Li$_2$NbF$_6$ (space group P$\bar{3}$1m, No. 162) by r2SCAN -> modulus of elasticity in shear 32 GPa, modulus of elasticity in tension 82 GPa
PbThI$_6$ (space group P$\bar{3}$1c, No. 163) by r²SCAN+rVV10 -> modulus of elasticity in shear 6 GPa, modulus of elasticity in tension 14 GPa
LuCo (space group Pm$\bar{3}$m, No. 221) by r2SCAN -> modulus of elasticity in shear 62 GPa, modulus of elasticity in tension 152 GPa
Sc$_2$Zr$_3$H$_4$S$_2$ (space group I4/mmm, No. 139) by r2SCAN -> modulus of elasticity in shear 37 GPa, modulus of elasticity in tension 100 GPa
VAl12 (space group P63/m) by r2SCAN -> modulus of elasticity in shear 32 GPa, modulus of elasticity in tension 86 GPa
Na$_3$Si$_2$B$_6$ (space group P$\bar{3}$m1, No. 164) by r2SCAN -> modulus of elasticity in shear 53 GPa, modulus of elasticity in tension 127 GPa
Ti$_2$FeCo$_3$Ge$_2$ (space group Pn$\bar{3}$m, No. 224) by r2SCAN -> modulus of elasticity in shear 103 GPa, modulus of elasticity in tension 262 GPa
CuMgBeAlS$_4$ (space group Pc, No. 7) by r2SCAN -> modulus of elasticity in shear 36 GPa, modulus of elasticity in tension 93 GPa
CaYSbTe (space group P4/mmm, No. 123) by r²SCAN+rVV10 -> modulus of elasticity in shear 35 GPa, modulus of elasticity in tension 86 GPa
AcRh$_2$Si$_2$ (space group I4/mmm, No. 139) by r2SCAN -> modulus of elasticity in shear 68 GPa, modulus of elasticity in tension 170 GPa
NaGdGe38Se8S32 (space group P1) by r2SCAN -> modulus of elasticity in shear 11 GPa, modulus of elasticity in tension 29 GPa
NiMoO$_4$ (space group P2/c, No. 13) by r²SCAN+U+rVV10 -> modulus of elasticity in shear 46 GPa, modulus of elasticity in tension 112 GPa
Ba$_3$La$_2$Si$_3$O$_{12}$ (space group Ia$\bar{3}$d, No. 230) by r2SCAN -> modulus of elasticity in shear 41 GPa, modulus of elasticity in tension 108 GPa
Ta$_5$CN$_4$ (space group P$\bar{6}$m2, No. 187) by r2SCAN -> modulus of elasticity in shear 244 GPa, modulus of elasticity in tension 592 GPa
NaSr$_2$Y(CN$_2$)$_4$ (space group P$\bar{1}$, No. 2) by r2SCAN -> modulus of elasticity in shear 24 GPa, modulus of elasticity in tension 62 GPa
Ta$_2$Co$_2$GaAs (space group I$\bar{4}$2d, No. 122) by r2SCAN -> modulus of elasticity in shear 109 GPa, modulus of elasticity in tension 277 GPa
(COTe)(CO$_2$)$_7$ (space group R3, No. 146) by r2SCAN -> modulus of elasticity in shear 2 GPa, modulus of elasticity in tension 5 GPa
SrMg$_3$Pt$_2$Ga$_2$ (space group P3m1, No. 156) by r2SCAN -> modulus of elasticity in shear 32.7 GPa, modulus of elasticity in tension 82.3 GPa
Co$_3$Ir$_5$ (space group C2/c, No. 15) by r2SCAN -> modulus of elasticity in shear 137 GPa, modulus of elasticity in tension 356 GPa
Co$_2$OsGe$_4$Te$_2$ (space group P2$_1$/c, No. 14) by r2SCAN -> modulus of elasticity in shear 73 GPa, modulus of elasticity in tension 179 GPa
YThSi$_2$ (space group C2/c, No. 15) by r2SCAN -> modulus of elasticity in shear 46 GPa, modulus of elasticity in tension 119 GPa
Ba$_2$WO$_3$F$_4$ (space group Cc, No. 9) by r²SCAN+rVV10 -> modulus of elasticity in shear 32 GPa, modulus of elasticity in tension 84 GPa
VAs$_2$O$_5$ (space group C2/c, No. 15) by r²SCAN+U -> modulus of elasticity in shear 19 GPa, modulus of elasticity in tension 46 GPa
Ag10Hg3In3 (space group P-3m1) by r2SCAN -> modulus of elasticity in shear 15 GPa, modulus of elasticity in tension 43 GPa